First-principles data

Compound	Space group	Method	Result
Al2SnAs2	I41md	r²SCAN+rVV10	ΔE$_f$ -0.29 eV atom⁻¹
tungsten iron silicide (WFeSi)	No. 40	r2SCAN meta-GGA	current spin polarization along the optimal direction 33 %; maximum altermagnetic splitting ΔE$_{max}$ 0.63 eV; avg. altermagnetic splitting ΔE$_{avg}$ 0.113 eV; energy gain of the most stable altermagnetic configuration over the lowest non-altermagnetic one 1.6 meV per magnetic atom
lithium magnesium manganese nitride (Li$_{21}$Mg$_6$Mn$_5$N$_{20}$)	No. 1	r²SCANh	calculated minimum direct band gap 0.44 eV; crystallographic density D$_x$ 2.71 g/cm3; energy relative to the most stable decomposition products 61 meV per atom
lithium cobalt carbide (LiCo$_3$C)	No. 221	GGA-PBEsol	mean atomic volume 9.9 Å^3/atom